compound & case & theory & remark & result \\
\hline
single interstitial Nb atom in a-Ni$_{50}$Ta$_{50}$ & inserted into the largest voids, then relaxed, average over sites & RPBE on r2SCAN geometries & not checked against measurements; a learned potential made the glass; other atoms move most in some hops & saddle-point energy of the lowest-barrier hop relative to bulk Nb 2.21 eV \\
single interstitial Rh atom in a-Ta$_{2}$N & inserted into the largest voids, then relaxed, average over sites & PBEsol on r2SCAN geometries & the same calculation in r2SCAN missed its lab check; a learned potential made the glass; other atoms move most in some hops; an estimate, as the glass settled further at some sites; single hops understate the barrier to diffusion & saddle-point energy of the lowest-barrier hop relative to bulk Rh 1.08 eV \\
single interstitial K atom in a-MoN & inserted into the largest voids, then relaxed, average over sites & RPBE on r2SCAN geometries & the same calculation in r2SCAN missed its lab check; a learned potential made the glass; other atoms move most in some hops; the glass settled further at some sites; an estimate, as the glass settled further at some sites; single hops understate the barrier to diffusion & saddle-point energy of the lowest-barrier hop relative to bulk K 4.10 eV \\
single interstitial Si atom in a-Ru$_{50}$Ti$_{50}$ & inserted into the largest voids, then relaxed, average over sites & PBEsol on r2SCAN geometries & not checked against measurements; a learned potential made the glass; the glass settled further at some sites; some hops end in hardly any well & saddle-point energy of the lowest-barrier hop relative to bulk Si -0.34 eV \\
an extra Pd atom in amorphous Pd80Si20 & relaxed from the largest voids, mean over sites & r2SCAN meta-GGA & not checked against measurements; a learned potential made the glass; some hops end in hardly any well & saddle-point energy of the lowest-barrier hop relative to bulk Pd 1.38 eV \\
single interstitial Pt atom in a-TaN & inserted into the largest voids, then relaxed, average over sites & PBEsol on r2SCAN geometries & the same calculation in r2SCAN missed its lab check; a learned potential made the glass; other atoms move most in some hops; an estimate, as the glass settled further at some sites; single hops understate the barrier to diffusion & saddle-point energy of the lowest-barrier hop relative to bulk Pt 2.35 eV \\